First-principles data

2H-tungsten ditelluride (P63/mmc) | r2SCAN+D4 | crystallographic density D_x 8.56 g/cm^3 | energy above the lowest-energy combination of other phases 60 meV/atom [experiment: WTe2 (Pmn21): density 9.4 g/cm³]